rVV10 gives HfTaTeSSe2 (Pm) (-1.2% biaxial strain in the (001) plane) a volume per atom of 24 Å3/atom.
r2SCAN gives ordered In0.5Al0.5Sb (R3m, No. 160) ((0001) in-plane biaxial strain of -2%) a volume per atom of 31 Å3/atom.